Task: estimate the WC result for the (100) face of tetragonal TlHgCl (space group P4/nmm, no. 129) (thickness t = 4.4 Å) (remark: doubtful: it includes the strain energy of another functional's geometry).
Answer: surface energy σ 0.17 J/m^2

Task: estimate the r2SCAN meta-GGA result for the (110) face of tetragonal In2Mg4N (space group I4_1/amd, no. 141) (thickness t = 7.7 Å).
Answer: surface energy σ 1.03 J/m^2

Q: What does r2SCAN+D3(BJ)-ATM give for the (100) face of tetragonal CaBaTe4 (space group P4/nbm, no. 125) (thickness t = 6.9 Å)?
A: The surface energy σ is 0.49 J/m^2.

Q: What does r2SCAN+rVV10 give for the (110) face of tetragonal Al4Cu5 (space group I4/mmm, no. 139) (thickness t = 16.7 Å)?
A: The surface energy σ is 1.71 J/m^2.